{"formula": "Ga2PSb (010) surface", "sg": "C2/m", "case": "film thickness 7.3 Å", "xc": "OFR2", "remark": "doubtful: it includes the strain energy of another functional's geometry", "specific surface energy [J m-2]": 0.59}
{"formula": "CoNi5 (11-20) surface", "sg": "P-6m2", "case": "film thickness 3.7 Å", "xc": "PBEsol", "average nearest-neighbor distance [Å]": 2.308, "film thickness measured between the outermost atomic centers [Å]": 2.284, "shortest interatomic distance [Å]": 2.227}